Simulation summary

Formula; Space group; Case; Theory; Result
tetragonal perovskite SrRuO3; I4/mcm; Hf-for-Ru substitution, 1 out of 8; HSEsol; "net spin moment of the cell 14 μB; largest spin moment on one atom 1.380 μB"
beta-SrHN; -; (010) surface, 7.8 Å thick layer; PBEsol; surface energy 0.7 J/m²